At the LDA level, α-PbO$_{2}$-like TiO$_{2}$ with Ge occupying 1 of the Ti sites in 16 formula units (at equilibrium lattice parameters) (remark: the same calculation in r2SCAN+rVV10 missed its lab check; these methods wrongly put other TiO2 phases below rutile; the α-PbO2-type cell's phonons weren't tested) shows a relative phase energy E − E(rutile) of -25.8 meV per formula unit.
At the HSE06 on r2SCAN+rVV10 geometries level, TiO$_{2}$ in the anatase structure with 1 interstitial Sc accompanying 3 Sc-for-Ti substitution per 12 formula units (lowest-energy configuration found, zero stress) (remark: the same calculation in r2SCAN+rVV10 missed its lab check; the rutile cell can't hold a distortion that may lower it; these methods wrongly put other TiO2 phases below rutile) shows a relative phase energy E − E(rutile) of -120.0 meV per formula unit.
According to LDA, an α-PbO$_{2}$-type TiO$_{2}$ supercell of 8 formula units with 1 Ti replaced by Sr and another 2 by Ta (lowest-energy configuration found, zero stress) (remark: the same calculation in r2SCAN+rVV10 missed its lab check; the α-PbO2-type cell is partly reconstructed; these methods wrongly put other TiO2 phases below rutile; the α-PbO2-type cell's phonons weren't tested) has a relative phase energy E − E(rutile) of -164.2 meV per formula unit.
At the HSE06 on r2SCAN+rVV10 geometries level, α-PbO$_{2}$-like TiO$_{2}$ with Te occupying 4 of the Ti sites in 8 formula units (disorder modeled by one quasirandom supercell at zero stress) (remark: the same calculation in r2SCAN+rVV10 missed its lab check; functionals give different forms of the rutile cell; functionals give different forms of the α-PbO2-type cell; these methods wrongly put other TiO2 phases below rutile; the α-PbO2-type cell's phonons weren't tested) shows a relative phase energy E − E(rutile) of -128.4 meV per formula unit.
At the LDA level, the anatase polymorph of TiO$_{2}$ doped substitutionally with 2 La (for Ti) and interstitially with 2 Li per 8 formula units (lowest-energy configuration found, zero stress) (remark: the same calculation in r2SCAN+rVV10 missed its lab check; the anatase cell is partly reconstructed; these methods wrongly put other TiO2 phases below rutile) shows a relative phase energy E − E(rutile) of -186.5 meV per formula unit.
According to LDA, anatase-phase TiO$_{2}$ in which 2 In and 1 Mo replace Ti atoms in a cell of 8 formula units (lowest-energy configuration found, zero stress) (remark: the same calculation in r2SCAN+rVV10 missed its lab check; these methods wrongly put other TiO2 phases below rutile) has a relative phase energy E − E(rutile) of 26.3 meV per formula unit.
At the LDA level, brookite TiO2 with 2 La for Ti and 1 O vacancy in 16 formula units (lowest arrangement found, stress-free) (remark: the same calculation in r2SCAN+rVV10 missed its lab check; the rutile cell is partly reconstructed; the rutile cell can't hold a distortion that may lower it; the brookite cell is partly reconstructed; these methods wrongly put other TiO2 phases below rutile; the brookite cell's phonons weren't tested) shows a relative phase energy E − E(rutile) of -77.7 meV per formula unit.
At the LDA level, substitutionally doped TiO$_{2}$ (α-PbO$_{2}$ prototype, 8 formula units) with Ga occupying 1 of the Ti sites and Cl occupying 1 of the O sites (lowest-energy configuration found, zero stress) (remark: the same calculation in r2SCAN+rVV10 missed its lab check; these methods wrongly put other TiO2 phases below rutile; the α-PbO2-type cell's phonons weren't tested) shows a relative phase energy E − E(rutile) of 0.2 meV per formula unit.